Ca$_2$IrZn$_6$ [#164]; DFT (r2SCAN); L*: 84; a* (CIELAB colour): 0.00; color parameter b*: 4; chroma in the CIE L*a*b* colour space: 4
WSe$_2$ [#12]; r2SCAN+rVV10; L*: 63; a* (CIELAB colour): 2; color parameter b*: -3; chroma in the CIE L*a*b* colour space: 3
RhPtGaAl [#99]; DFT (r2SCAN); L*: 73; a* (CIELAB colour): 7; color parameter b*: 7; chroma in the CIE L*a*b* colour space: 10
V$_2$Co$_9$Pd [#123]; DFT (r2SCAN); L*: 84; a* (CIELAB colour): 2; color parameter b*: 1; chroma in the CIE L*a*b* colour space: 2
Sc$_2$Pt$_2$Al$_3$Si [#8]; DFT (r2SCAN); L*: 77; a* (CIELAB colour): 1; color parameter b*: 3; chroma in the CIE L*a*b* colour space: 3
Sc$_3$Pt$_3$Al$_8$ [#12]; DFT (r2SCAN); L*: 77; a* (CIELAB colour): 2; color parameter b*: 2; chroma in the CIE L*a*b* colour space: 3
RhTi$_2$Se$_4$ [#12]; DFT (r2SCAN); L*: 69; a* (CIELAB colour): 6; color parameter b*: 1; chroma in the CIE L*a*b* colour space: 6
Ag$_6$InAl [#123]; DFT (r2SCAN); L*: 91; a* (CIELAB colour): 1; color parameter b*: 9; chroma in the CIE L*a*b* colour space: 9